DFT results

## monoclinic Sc₈Se₃S₄ (C2/m, #12)
DFT-r2SCAN results
magnetic moment per atom: 0.0 μB per atom

## rhombohedral AgZn₃ScO₅ (R3m, #160)
DFT-r2SCAN results
magnetic moment per atom: 0.0 μB per atom

## ScB3O6 (P63/m)
DFT-r2SCAN results
magnetic moment per atom: 0.0 μB per atom

## orthorhombic Na₅WSbSe₈ (Pnc2, #30)
r²SCAN+rVV10 results
magnetic moment per atom: 0.0 μB per atom

## tetragonal Fe₂MnAl (I4/mmm, #139)
DFT-r2SCAN results
magnetic moment per atom: 0.0 μB per atom
experimental value: Fe2MnAl (L21): saturation moment per atom 0.395 μB (spontaneous magnetisation at 4.2 or 5 K)

## orthorhombic K₂CaTaAs₃ (Pnma, #62)
DFT-r2SCAN results
magnetic moment per atom: 0.0 μB per atom

## cubic ZrVNi₄ (F-43m, #216)
DFT-r2SCAN results
remark: the magnetic order is undecided
magnetic moment per atom: 0.0 μB per atom

## tetragonal holmium oxide chloride (P4/nmm, #129)
r²SCAN+rVV10 results
remark: 4f moments left out
magnetic moment per atom: 0.0 μB per atom

## Pd15Te4 (P213)
DFT-r2SCAN results
magnetic moment per atom: 0.0 μB per atom

## orthorhombic Li₂Al₂W₃TeO₁₆ (Cmm2, #35)
DFT-r2SCAN results
magnetic moment per atom: 0.0 μB per atom

## spinel MgV₂O₄
DFT-r2SCAN results
remark: the magnetic order is undecided
magnetic moment per atom: 0.0 μB per atom

## Ca3BiI3 (P63/mmc)
r²SCAN+rVV10 results
magnetic moment per atom: 0.0 μB per atom

## orthorhombic mercury amide chloride (Pmma, #51)
vdW-DF3-opt2 results
magnetic moment per atom: 0.0 μB per atom

## monoclinic ScIn₅Al₆O₁₈ (Cm, #8)
DFT-r2SCAN results
magnetic moment per atom: 0.0 μB per atom

## Na2ScSbTe4 (P2/m)
r²SCAN+rVV10 results
magnetic moment per atom: 0.0 μB per atom

## tetragonal Ta₃W₁₃SnSb (I4mm, #107)
DFT-r2SCAN results
magnetic moment per atom: 0.0 μB per atom

## CoSbTe (Pmn21)
DFT-r2SCAN results
magnetic moment per atom: 0.0 μB per atom

## tetragonal Ba₄Zr₃TiO₁₂ (I4mm, #107)
DFT-HSE06 results
magnetic moment per atom: 0.0 μB per atom

## SrTeSe3 (Pnma)
r²SCAN+rVV10 results
magnetic moment per atom: 0.0 μB per atom

## ZnHfN2 (P3m1)
DFT-HSE06 results
magnetic moment per atom: 0.0 μB per atom

## tetragonal Pd₅Cu₄Be₉ (P4/mmm, #123)
DFT-r2SCAN results
magnetic moment per atom: 0.0 μB per atom

## tetragonal Ba₄Hf₂C₂O₇ (P4/nmm, #129)
DFT-r2SCAN results
magnetic moment per atom: 0.0 μB per atom

## tetragonal Ba₃PbSn₄O₁₂ (P4mm, #99)
DFT (LDA) results
magnetic moment per atom: 0.0 μB per atom

## tetragonal titanium(IV) fluoride (I4₁/a, #88)
r²SCAN+U+rVV10 results
magnetic moment per atom: 0.0 μB per atom

## Cs2MgS3 (Cc)
r²SCAN+rVV10 results
magnetic moment per atom: 0.0 μB per atom

## Ca2AlO3Cl (P4/nmm)
r²SCAN+rVV10 results
magnetic moment per atom: 0.0 μB per atom

## triclinic Cr₂Hf₂VReO₁₆ (P-1, #2)
r²SCAN+rVV10 results
magnetic moment per atom: 0.0 μB per atom

## monoclinic Pd₉Ge₂Te₆ (Cm, #8)
DFT-r2SCAN results
magnetic moment per atom: 0.0 μB per atom

## tetragonal Y₂VO₄(PO₄) (I-4m2, #119)
DFT-r2SCAN results
magnetic moment per atom: 0.0 μB per atom

## Ir8Pd3Hg3ZnGa3Al6 (Pmm2)
DFT-r2SCAN results
magnetic moment per atom: 0.0 μB per atom

## monoclinic LaYO₂ (C2/m, #12)
DFT-r2SCAN results
remark: the magnetic order is undecided
magnetic moment per atom: 0.1 μB per atom

## hexagonal TlGaO₃ (P6₃/mmc, #194)
DFT-HSE06 results
magnetic moment per atom: 0.0 μB per atom